First-principles data

With r²SCAN, we obtain for LuBF₆ [I4̄] a net moment of 0.00 μB/atom.
Calculations on Al₈Cu₄Eu [I4/mmm] with r²SCAN yield a net moment of 0.00 μB/atom.
With r²SCAN+rVV10, we obtain for InNaRb₂Br₆ [Fm3̄m] a net moment of 0.00 μB/atom.
Calculations on SmSiO2N [P4/mmm] with GGA-PBE (remark: 4f moments left out) yield a net moment of 0.00 μB/atom.
Calculations on Be₄BP [I4₁/amd] with r²SCAN yield a net moment of 0.00 μB/atom.
Calculations on TlNi₂Y₄Ge₄ [C2/m] with r²SCAN yield a net moment of 0.00 μB/atom.
With r²SCAN, we obtain for K₂Ba₄Nb₂O₁₁ [P1] a net moment of 0.00 μB/atom.
Calculations on Al₇Ti₂Sc [Cmmm] with r²SCAN yield a net moment of 0.00 μB/atom.
Calculations on LaCN₂I [P2₁/m] with r²SCAN+rVV10 yield a net moment of 0.00 μB/atom.
Calculations on ScV6Ge4Si2 [P6/mmm] with r²SCAN yield a net moment of 0.00 μB/atom.
Calculations on Na3CoGeO5 [P21] with r²SCAN+U yield a net moment of 0.00 μB/atom.
With r²SCAN, we obtain for Be₂Ti₄ZrN₂ [I4/mmm] a net moment of 0.00 μB/atom.
Calculations on TaAlCa₂O₆ [P2₁/c] with r²SCAN yield a net moment of 0.00 μB/atom.
Calculations on CaTcO4 [I41/a] with r²SCAN yield a net moment of 0.00 μB/atom.
Calculations on LiAsTeSe [Cm] with r²SCAN yield a net moment of 0.00 μB/atom.
Calculations on cotunnite (PbCl₂) with r²SCAN+rVV10 yield a net moment of 0.00 μB/atom.
With r²SCAN, we obtain for MgBaSi [P4/nmm] a net moment of 0.00 μB/atom.
With r²SCAN+D4, we obtain for AcI₃ [Cmcm] a net moment of 0.00 μB/atom.
Calculations on Co₂La₂Te [P6₃/mmc] with r²SCAN (remark: the magnetic order is undecided) yield a net moment of 0.45 μB/atom.
Calculations on Bi₃AlLu₂ [P6₃/mcm] with r²SCAN yield a net moment of 0.00 μB/atom.
With r²SCAN, we obtain for TcCoO₃ [R3̄] a net moment of 0.00 μB/atom.
With r²SCAN, we obtain for WBaO₄ [I4̄2m] a net moment of 0.00 μB/atom.
With r²SCAN, we obtain for C15 Ni₂Hf a net moment of 0.00 μB/atom.
Calculations on Sr4Ni2O3(PO4)2 [R-3m] with r²SCAN yield a net moment of 0.00 μB/atom.
With PBE0, we obtain for Li2CO3 [P61] a net moment of 0.00 μB/atom.
Calculations on HfLi₂O₃ [C2/c] with HSE yield a net moment of 0.00 μB/atom.
With r²SCAN, we obtain for Ti2VC3 [I4/mmm] a net moment of 0.00 μB/atom.
With r²SCAN+rVV10, we obtain for TlAsO₃ [P3̄1c] a net moment of 0.00 μB/atom.
With r²SCAN, we obtain for Rh₄Mg₂H₁₁ [I4/mmm] a net moment of 0.00 μB/atom.
With r²SCAN, we obtain for Co₃CsS₄ [Ima2] a net moment of 0.00 μB/atom.
Calculations on AlBi₂O₄Br [P4/nbm] with r²SCAN+rVV10 yield a net moment of 0.00 μB/atom.
Calculations on GaGdCs₂O₄ [P2₁] with r²SCAN (remark: the magnetic order is undecided) yield a net moment of 0.88 μB/atom.